According to r2SCAN ΔSCF on r2SCAN+rVV10 geometries, a surface Hf atom (bonded to 3 O, 4 F and H; 2.2 Å below the adsorbate-free surface's top heavy atom) beside intact adsorbed trisilylamine on fluorinated monoclinic HfO2(-111), with 18.3 F per nm² (coverage 0.76 per nm²) (remark: its lab check passed, but had no case like this; the surface is metastable, as it has a lower form; a bond of the surface opens; less sure for a transition metal in a compound) has an initial-state part of BE(Hf 4f7/2) − BE(substrate Hf 4f7/2) of 0.67 eV.